DFT results

Formula & Space group & Theory & Mean atomic volume [Å³/atom] \\
\hline
Cs3K9O4I4 & P4/mmm, no. 123 & r2SCAN+rVV10 & 31.9 \\
BaRh2P2 & I4/mmm, no. 139 & optB86b-vdW & 19.5 \\